r²SCAN predicts that tetragonal CoCuAl2 in P4/mmm (pressure: 4 GPa) has a density of states within about 0.2 eV of the Fermi energy of 0.268 states/eV per atom, a Fermi-surface average of v_F of 7.762 10⁵ m/s, a spin polarisation of the electronic states near the Fermi level of 3.59 % and a maximum atom-resolved spin moment of 0.743 μ_B.
SCAN predicts that tetragonal Ca3Zr3Sn2C2 in P-4m2 (biaxially strained by +1% in the (100) plane) has a density of states within about 0.2 eV of the Fermi energy of 0.500 states/eV per atom.
PBE gives VNbO4 in Cmmm (+3% uniaxial strain along [010], other dimensions held) a density of states within about 0.2 eV of the Fermi energy of 0.534 states/eV per atom, a spin polarisation of the electronic states near the Fermi level of 84.24 %, a maximum atom-resolved spin moment of 1.640 μ_B, an elastic strain energy of 9.726 meV/atom and a σ_uniaxial (tensile > 0) of 9.219 GPa.
PBEsol gives NiAg3 in P4/mmm (remark: doubtful) a density of states within about 0.2 eV of the Fermi energy of 0.564 states/eV per atom.